cubic indium phosphide (F-43m, #216), point defect Ba_In, charge state -1
functional: r2SCAN
remark: rough, as an atom is too loosely held to be harmonic; its structure depends on the supercell's size
smallest eigenvalue of the on-site force-constant matrix of Ba: 6.5 eV/Å²
intermediate principal on-site spring constant k_mid of barium: 6.7 eV/Å²
on-site spring constant k_max of barium in the direction of greatest stiffness: 6.7 eV/Å²